First-principles data

Calculations on Sc$_4$SiO$_8$ (#12) with DFT-PBEsol yield an electron effective mass m* of 2.34 mₑ.
With DFT-PBEsol, we obtain for Mg$_2$Cd$_2$SeS$_3$ (#44) (remark: doubtful) an electron effective mass m* of 0.30 mₑ.
Calculations on NaMgCuF6 (P312) with DFT-HSE06 (remark: doubtful) yield an electron effective mass m* of 5.77 mₑ.
With DFT-HSE06, we obtain for SrMo$_2$O$_4$ (#141) an electron effective mass m* of 0.98 mₑ.
Calculations on NaBaSF (#129) with N12 yield an electron effective mass m* of 0.41 mₑ.
Calculations on BeMg3S4 (Cm) with DFT-PBEsol (remark: doubtful) yield an electron effective mass m* of 0.49 mₑ.
Calculations on BaSr$_3$S$_4$ (#123) with DFT-r2SCAN (remark: doubtful) yield an electron effective mass m* of 0.44 mₑ.
Calculations on Ti$_2$Ge$_3$C$_5$ (#156) with DFT-r2SCAN yield an electron effective mass m* of 1.02 mₑ.
Calculations on MgBeSe$_2$ (#8) with vdW-DF3-opt1 (remark: doubtful) yield an electron effective mass m* of 0.20 mₑ.
With vdW-DF-cx, we obtain for CaH$_4$S$_2$Br$_2$ (#12) an electron effective mass m* of 0.71 mₑ.
With DFT-HSE06, we obtain for Zn$_2$Cd$_2$Se$_2$TeS (#1) an electron effective mass m* of 0.13 mₑ.
Calculations on TiSi3C4 (P-4m2) with GFN1-xTB (tight binding) (remark: doubtful) yield an electron effective mass m* of 4.82 mₑ.
Calculations on SrTa$_2$S$_5$O (#8) with DFT-PBEsol yield an electron effective mass m* of 0.76 mₑ.
With DFT-PBEsol, we obtain for Li$_2$TlGaTe$_4$ (#82) (remark: doubtful) an electron effective mass m* of 0.44 mₑ.
Calculations on Ba$_2$MgCl$_6$ (#189) with DFT-PBEsol yield an electron effective mass m* of 0.53 mₑ.
Calculations on LiBeZrAu (#216) with DFT-r2SCAN yield an electron effective mass m* of 0.99 mₑ.
Calculations on K4H2SeSI2 (Pm) with DFT-r2SCAN yield an electron effective mass m* of 0.37 mₑ.
With DFT (LDA), we obtain for Sc$_8$Se$_7$S$_5$ (#5) an electron effective mass m* of 0.37 mₑ.
Calculations on ScSbS$_2$F$_2$ (#31) with r2SCAN+D3(BJ) yield an electron effective mass m* of 1.22 mₑ.
With DFT-PBEsol, we obtain for HfGe$_4$SiN$_8$ (#160) an electron effective mass m* of 0.31 mₑ.
With TASK, we obtain for SrSiO$_3$ (#19) an electron effective mass m* of 0.48 mₑ.
Calculations on BaBiSe$_3$ (#12) with DFT-r2SCAN yield an electron effective mass m* of 0.18 mₑ.
With SCAN+rVV10, we obtain for LiZrPtGa (#216) an electron effective mass m* of 2.01 mₑ.
Calculations on Cs2MgPbTe4 (I-42m) with rMS-RPBEl yield an electron effective mass m* of 0.74 mₑ.
Calculations on MgGa$_2$SnN$_4$ (#121) with DFT-r2SCAN yield an electron effective mass m* of 0.16 mₑ.
With TM, we obtain for CaMg$_3$Te$_4$ (#221) an electron effective mass m* of 0.22 mₑ.
Calculations on Si$_3$GeS$_6$Se$_2$ (#1) with optB88-vdW yield an electron effective mass m* of 0.85 mₑ.
With rVV10, we obtain for LaIBr$_2$ (#36) an electron effective mass m* of 1.92 mₑ.
With AM05, we obtain for Mg5Se4Te (R3m) an electron effective mass m* of 0.19 mₑ.
With DFT (LDA), we obtain for Sr$_2$CdO$_3$ (#139) an electron effective mass m* of 0.31 mₑ.
With DFT (LDA), we obtain for Pb$_4$SSe$_3$ (#160) an electron effective mass m* of 0.33 mₑ.
With DFT-PBEsol, we obtain for Li$_3$H$_3$ICl$_2$Br$_3$ (#8) (remark: doubtful) an electron effective mass m* of 0.40 mₑ.